First-principles data

rev-vdW-DF2 run on the reaction CH2C(O)CHC(C)O* → CHC(O)CHC(C)O* + H* on Mo(111) finished: stretched C-H bond length in the TS geometry (bond breaking) = 1.85 Å, absolute value of the transition-state imaginary frequency, frozen slab = 745 1/cm, net adsorbate charge at the transition state from Bader analysis = -2.88 e, ΔZPE‡ (forward) = -0.19 eV
rev-vdW-DF2 run on surface reaction CH2CHCCH2O* + O* ⟶ CHCHCCH2O* + OH* on the Ru(10-15) slab finished: stretched C-H bond length in the TS geometry (bond breaking) = 1.37 Å, H···O distance in the TS geometry (bond making) = 1.27 Å, absolute value of the transition-state imaginary frequency, frozen slab = 1403 1/cm, net adsorbate charge at the transition state from Bader analysis = -1.78 e, ΔZPE‡ (forward) = -0.16 eV
rev-vdW-DF2 run on cleavage of hydrogen from surface-bound CH3CHCHC, with CH2CHCHC and H both staying adsorbed, on θ-CuAl2(001) terminated by aluminum finished: stretched C-H bond length in the TS geometry (bond breaking) = 2.02 Å, absolute value of the transition-state imaginary frequency, frozen slab = 165 1/cm, net adsorbate charge at the transition state from Bader analysis = -2.34 e, ΔZPE‡ (forward) = -0.14 eV
rev-vdW-DF2 run on the reaction Ir(CH2CHCHCH2)* + O* → Ir(CH2CHCCH2)* + OH* on Ir(111) finished: stretched C-H bond length in the TS geometry (bond breaking) = 1.49 Å, H···O distance in the TS geometry (bond making) = 1.18 Å, absolute value of the transition-state imaginary frequency, frozen slab = 1370 1/cm, net adsorbate charge at the transition state from Bader analysis = -0.54 e, ΔZPE‡ (forward) = -0.20 eV
rev-vdW-DF2 run on elementary step cyclo[CH2CH2CH2CH2CH]* → cyclo[CH2CH2CH2CHCH]* + H* over Si-terminated RhSi(011) (MnP structure, lattice parameters b < a < c) finished: stretched C-H bond length in the TS geometry (bond breaking) = 1.88 Å, absolute value of the transition-state imaginary frequency, frozen slab = 259 1/cm, net adsorbate charge at the transition state from Bader analysis = -0.29 e, ΔZPE‡ (forward) = -0.18 eV
rev-vdW-DF2 run on surface reaction CH2CHCH* + O* ⟶ CHCHCH* + OH* on the Rh(211) slab finished: stretched C-H bond length in the TS geometry (bond breaking) = 1.31 Å, H···O distance in the TS geometry (bond making) = 1.36 Å, absolute value of the transition-state imaginary frequency, frozen slab = 1304 1/cm, net adsorbate charge at the transition state from Bader analysis = -0.99 e, ΔZPE‡ (forward) = -0.19 eV
rev-vdW-DF2 run on the reaction CH3C(CH3)NCCH3* → CH3C(CH2)NCCH3* + H* on Si-terminated CoSi2(111) finished: stretched C-H bond length in the TS geometry (bond breaking) = 1.65 Å, absolute value of the transition-state imaginary frequency, frozen slab = 986 1/cm, net adsorbate charge at the transition state from Bader analysis = -1.28 e, ΔZPE‡ (forward) = -0.20 eV
rev-vdW-DF2 run on surface reaction CHCHCHCHCH* + O* ⟶ CHCHCHCCH* + OH* on the Cu(111) slab finished: stretched C-H bond length in the TS geometry (bond breaking) = 1.40 Å, H···O distance in the TS geometry (bond making) = 1.22 Å, absolute value of the transition-state imaginary frequency, frozen slab = 1409 1/cm, net adsorbate charge at the transition state from Bader analysis = -1.56 e, ΔZPE‡ (forward) = -0.17 eV
rev-vdW-DF2 run on surface reaction CH3C(CH3)N(a) → CH3C(CH2)N(a) + H(a) on the Si termination of hexagonal MoSi2(10-11) finished: stretched C-H bond length in the TS geometry (bond breaking) = 1.76 Å, absolute value of the transition-state imaginary frequency, frozen slab = 769 1/cm, net adsorbate charge at the transition state from Bader analysis = -1.39 e, ΔZPE‡ (forward) = -0.16 eV
rev-vdW-DF2 run on CH2CHCH* ⟶ CHCHCH* + H* at the Si-terminated (011) facet of IrSi (lattice constants b < a < c) finished: stretched C-H bond length in the TS geometry (bond breaking) = 1.39 Å, absolute value of the transition-state imaginary frequency, frozen slab = 877 1/cm, net adsorbate charge at the transition state from Bader analysis = -1.18 e, ΔZPE‡ (forward) = -0.18 eV
rev-vdW-DF2 run on the reaction CH3CH2CH3* → CH3CHCH3* + H* on Si-terminated C54-TiSi2(111) finished: stretched C-H bond length in the TS geometry (bond breaking) = 1.84 Å, absolute value of the transition-state imaginary frequency, frozen slab = 250 1/cm, net adsorbate charge at the transition state from Bader analysis = -0.58 e, ΔZPE‡ (forward) = -0.16 eV
rev-vdW-DF2 run on CH2CC* dissociation to CHCC* + H* on the CoSi(100) surface exposing both Co and Si finished: stretched C-H bond length in the TS geometry (bond breaking) = 1.51 Å, absolute value of the transition-state imaginary frequency, frozen slab = 729 1/cm, net adsorbate charge at the transition state from Bader analysis = -2.15 e, ΔZPE‡ (forward) = -0.12 eV
rev-vdW-DF2 run on reaction C6H6* → cyclo[CCHCHCHCHCH]* + H* on Mo/N-terminated β-Mo2N(001) finished: stretched C-H bond length in the TS geometry (bond breaking) = 1.72 Å, absolute value of the transition-state imaginary frequency, frozen slab = 714 1/cm, net adsorbate charge at the transition state from Bader analysis = -1.04 e, ΔZPE‡ (forward) = -0.15 eV
rev-vdW-DF2 run on elementary step cyclo[CH2CH2CH2CH2CH2CH2]* → cyclo[CH2CH2CH2CH2CH2CH]* + H* on the Co(0001) surface finished: stretched C-H bond length in the TS geometry (bond breaking) = 1.67 Å, absolute value of the transition-state imaginary frequency, frozen slab = 819 1/cm, net adsorbate charge at the transition state from Bader analysis = -0.21 e, ΔZPE‡ (forward) = -0.15 eV